{"formula": "Ru6Al5P", "sg": "C2/m", "case": "Ga substituting for Al (site 2 of 3), 1 in 10", "xc": "DFT-r2SCAN", "substitutional energy [eV]": 0.9}
{"formula": "Al5InP2As3Sb", "sg": "Pmm2", "xc": "DFT-PBEsol", "bulk modulus [GPa]": 70}
{"formula": "Nb4SnC2P", "sg": "P-6m2", "case": "Sn-site Bi (Bi_Sn), site fraction 1/4", "xc": "PET-MAD-S 1.6 (machine-learned potential)", "substitutional energy [eV]": 0.8}
{"formula": "AgSn", "sg": "I4/m", "xc": "DFT (LDA)", "N(E) within ~0.2 eV of EF [states/eV per atom]": 0.378}
{"formula": "L12 titanium trialuminide", "sg": "Pm-3m", "case": "Al-site Pt (Pt_Al), site fraction 1/24", "xc": "DFT-r2SCAN", "substitutional energy [eV]": -2.5}
{"formula": "Mo2S2SeTe", "case": "2D form", "xc": "DFT (LDA)", "remark": "doubtful", "electron affinity χ [eV]": 3.7}
{"formula": "FeIrB", "case": "(100)-oriented slab, around 8 Å in thickness, indices relative to the ordered structure's axes, outermost Fe exchanged for Co", "xc": "DFT-PBEsol", "mean nearest-neighbour (NN) spacing [Å]": 2.047, "vertical distance between the top and bottom atoms [Å]": 7.113, "minimum distance d_min from a substitution site to any atom in the rest of the slab [Å]": 2.044}
{"formula": "CdZn2S3", "sg": "P63mc", "case": "Zn-site Au (Au_Zn) (site 2 of 2), site fraction 1/16", "xc": "vdW-DF2", "remark": "doubtful: it includes the strain energy of another functional's geometry", "substitutional energy [eV]": 2.7}
{"formula": "Rh2Ge(100) slab", "sg": "Pnma", "case": "5.4-Å-thick slab", "xc": "DFT-PBEsol", "surface energy per unit area [J/m²]": 2.0}
{"formula": "W5MoAlNi", "sg": "Pmm2", "xc": "DFT-PBEsol", "polycrystalline longitudinal sound velocity [km s⁻¹]": 5.517, "polycrystalline shear wave velocity [km s⁻¹]": 3.049, "Debye characteristic temperature from elastic data [K]": 412.2}
{"formula": "face-centered cubic actinium", "xc": "DFT-r2SCAN", "bulk modulus [GPa]": 22}
{"formula": "Hf2TaSe6", "sg": "R-3", "xc": "rVV10", "enthalpy of formation [eV per atom]": -1.1}